First-principles data

VWO5 (space group P4/n); hybrid DFT (HSE06); theoretical band gap: 2.70 eV
CrPt4 (space group I4/m); DFT (r2SCAN); compression modulus: 233 GPa
Ga9Al6P3As11Te (space group P1); DFT (r2SCAN); theoretical largest energy gap near the Fermi level: 1.561 eV; theoretical E_LUMO − E_HOMO: 0.000 eV
ScPdAuAg (space group I-4m2), neutral H in an interstitial position, 32-atom cell; GAM; density of states within about 0.4 eV of the Fermi energy: 0.408 states/eV per atom
In2Ga3AlSb6 (space group Pm), neutral Sb self-interstitial, 24-atom cell, from the pure elements; AM05 (remark: doubtful: it includes the strain energy of another functional's geometry); defect formation energy: 2.46 eV
Ba2Pt3 (space group C2/c), neutral vacant Pt site (site 1 of 2), 30-atom cell, Ba-rich; hybrid DFT (HSE06) (remark: doubtful: it includes the strain energy of another functional's geometry); defect formation energy: 0.39 eV
KCr5Se8 (space group C2/m), neutral Se self-interstitial, 28-atom cell; hybrid DFT (HSE06); theoretical largest energy gap near the Fermi level: 0.541 eV; theoretical E_LUMO − E_HOMO: 0.541 eV; total magnetization of the cell: 30 μB; largest on-site spin moment: 3.208 μB
Sc3VO6 (space group R-3); DFT (PBEsol); density of states within about 0.4 eV of the Fermi energy: 0.380 states/eV per atom; spin polarisation near the Fermi level: 99.98 %; largest on-site spin moment: 1.588 μB
Zr3Mn8Ga (space group P3m1), neutral vacant Mn site (next to 6 Mn), 36-atom cell; DFT (PBEsol); mean outward NN displacement Δr around the defect: -0.022 Å; greatest distance moved by any host atom: 0.108 Å
Rb2MgSnTe4 (space group I-42m); DFT (PBEsol); compression modulus: 18 GPa
HfCo6Zn5, (010) slab, about 12 Å thick ({110} on the underlying cubic axes), with In for the outermost Zn; N12 (remark: doubtful); total magnetic moment per atom: 0.00 μB/atom
(110)-oriented HfNbTi3C5 surface (space group I4mm), 8.8 Å film; HSE12s (remark: doubtful: it includes the strain energy of another functional's geometry); E_surf: 1.72 J m-2